Simulation summary

According to r²SCAN, MnOs₃ [P6̄m2] has a net magnetic moment of 0.0 μB/atom.